{"compound": "Bi3InSe6", "space_group": "Cmc2_1, orthorhombic", "method": "r2SCAN+rVV10 and r2SCAN", "maximum effective transverse piezoelectric coefficient e31,f [C/m²]": 3.42, "energy-harvesting figure of merit FOM_max [GPa]": 8.4}
{"compound": "Au2BaGeS2Se2", "space_group": "C2, monoclinic", "method": "r2SCAN+rVV10 and r2SCAN", "maximum effective transverse piezoelectric coefficient e31,f [C/m²]": 0.27, "energy-harvesting figure of merit FOM_max [GPa]": 0.58}